First-principles data

FeV2N3 (P-6m2), neutral N vacancy, N-rich / r²SCAN / defect formation energy 0.5 eV
cubic Bi$_4$Lu$_4$Ba$_7$RbO$_{24}$ (P$\bar{4}$3m), neutral O monovacancy, O-rich limit / r²SCAN / defect formation energy 0.1 eV
orthorhombic Sc$_2$SiSe (Cmcm), neutral Se monovacancy, Se-rich limit / r²SCAN / defect formation energy 4.4 eV
tetragonal GeSi$_4$ (I4$_1$/a), neutral Si monovacancy, Si-rich limit / r²SCAN / defect formation energy 3.9 eV